First-principles data

We ran PET-OMAD-S (machine-learned potential) on Al3PAsSb in P3m1 (+0.75% shear, axes [0001] and [11-20]) and found that its E(ε) − E(0) is 0.127 meV/atom and its shearing stress (τ) is 0.227 GPa.

We ran SevenNet-0 (machine-learned potential) on B3PSb2 in P3m1 (+1% biaxial strain in the (0001) plane) and found that its E(ε) − E(0) is 2.286 meV/atom and its average in-plane stress (tensile positive) is 2.216 GPa.

When ZrO2 (zirconium dioxide) in P42/nmc (biaxially strained by -1.5% in the (001) plane) is calculated with PET-MAD-S 1.6 (machine-learned potential), the E(ε) − E(0) is 9.048 meV/atom and the average in-plane stress (tensile positive) is -8.732 GPa.

We ran MACE-MPA-0 (machine-learned potential) on PdAuAgIn in F-43m (biaxially strained by -1.5% in the (111) plane) and found that its E(ε) − E(0) is 4.697 meV/atom and its average in-plane stress (tensile positive) is -2.806 GPa.

When CdZrCSe in P3m1 (uniaxial strain ∥ [0001]: +1%) is calculated with DFT-PBE, the E(ε) − E(0) is 0.179 meV/atom and the uniaxial normal stress (compression negative) is 0.416 GPa.

We ran MACE-MPA-0 (machine-learned potential) on CoNiGeSi in P21 (biaxially strained by +3% in the (010) plane) and found that its E(ε) − E(0) is 15.08 meV/atom and its average in-plane stress (tensile positive) is 6.356 GPa.

When Rb2PbO3 in Cmc21 (-1% biaxial strain in the (001) plane) is calculated with PET-MAD-S 1.6 (machine-learned potential), the E(ε) − E(0) is 1.169 meV/atom and the average in-plane stress (tensile positive) is -0.954 GPa.

We ran MACE-MPA-0 (machine-learned potential) on a 2D sheet of PdTe2 (palladium ditelluride) (in-plane strain: -1%, biaxial) and found that its E(ε) − E(0) is 1.526 meV/atom and its mean normal membrane stress (tension positive) is -0.383 N/m.

We ran MACE-MPA-0 (machine-learned potential) on ScGa2AlO6 in R3 (-2.25% biaxial strain in the (0001) plane) and found that its E(ε) − E(0) is 14.20 meV/atom and its average in-plane stress (tensile positive) is -10.26 GPa.

We ran SevenNet-l3i5 (machine-learned potential) on TiMo2NiGe8 in Pm ((010) biaxial strain, ε∥ = -3%, ε⊥ = 0) and found that its E(ε) − E(0) is 25.65 meV/atom and its average in-plane stress (tensile positive) is -8.887 GPa.

We ran CHGNet 0.3.0 (machine-learned potential) on fluorite-type CoSi2 in Fm-3m (-1.2% biaxial strain in the (001) plane) and found that its E(ε) − E(0) is 0.783 meV/atom and its average in-plane stress (tensile positive) is -1.241 GPa.

We ran GFN1-xTB (tight binding) on Ge7Si in Cmm2 (+1% biaxial strain in the (001) plane) and found that its E(ε) − E(0) is 1.803 meV/atom and its average in-plane stress (tensile positive) is 1.163 GPa.

We ran optB88-vdW on HfPtS4 in P2/m (biaxially strained by +1.5% in the (100) plane) and found that its E(ε) − E(0) is 4.220 meV/atom and its average in-plane stress (tensile positive) is 2.146 GPa.

When Ga3AlN4 in P-43m (biaxially strained by -1% in the (001) plane) is calculated with PET-OMat-S (machine-learned potential), the E(ε) − E(0) is 1.991 meV/atom and the average in-plane stress (tensile positive) is -2.791 GPa.

When SiGe in Pmm2 (biaxially strained by +1.5% in the (001) plane) is calculated with PET-MAD-S 1.6 (machine-learned potential), the E(ε) − E(0) is 3.837 meV/atom and the average in-plane stress (tensile positive) is 1.885 GPa.

When HfTi2W3N6 in P3m1 ((0001) biaxial strain, ε∥ = +2%, ε⊥ = 0) is calculated with PET-OMAD-S (machine-learned potential), the E(ε) − E(0) is 16.03 meV/atom and the average in-plane stress (tensile positive) is 12.17 GPa.

When CaPbTi2O6 in P4mm (+2.4% [110] uniaxial strain, lateral dimensions fixed) is calculated with PET-OMAD-S (machine-learned potential), the E(ε) − E(0) is 5.633 meV/atom and the uniaxial normal stress (compression negative) is 6.117 GPa.

When Hg2SSe in Cm (biaxially strained by -1.2% in the (001) plane) is calculated with PET-OMAD-S (machine-learned potential), the E(ε) − E(0) is 1.358 meV/atom and the average in-plane stress (tensile positive) is -0.691 GPa.

When Cu3Ag3Sn2 in Pmm2 (biaxially strained by +2% in the (001) plane) is calculated with DFT-PBEsol (remark: doubtful), the E(ε) − E(0) is 4.275 meV/atom.

When chalcopyrite magnesium silicon nitride (+3% [110] uniaxial strain, lateral dimensions fixed) is calculated with DFT-PBEsol, the E(ε) − E(0) is 8.869 meV/atom and the uniaxial normal stress (compression negative) is 8.939 GPa.

When Ge3Si3N8 in R3 (uniaxial strain ∥ [0001]: +0.75%) is calculated with DFT-PBEsol, the E(ε) − E(0) is 0.712 meV/atom and the uniaxial normal stress (compression negative) is 3.094 GPa.

When Na6S5O in P3 (uniaxial strain ∥ [1-100]: -1%) is calculated with DFT-PBEsol, the E(ε) − E(0) is 0.266 meV/atom and the uniaxial normal stress (compression negative) is -0.387 GPa.

When Fe2PtNi9 in Cmmm (uniaxial strain ∥ [100]: -1.6%) is calculated with PET-OMat-S (machine-learned potential), the E(ε) − E(0) is 2.382 meV/atom and the uniaxial normal stress (compression negative) is -4.309 GPa.

We ran DFT (LDA) on Sn4S7Se in R3m (-1.6% biaxial strain in the (10-10) plane) and found that its E(ε) − E(0) is 3.706 meV/atom and its average in-plane stress (tensile positive) is -1.589 GPa.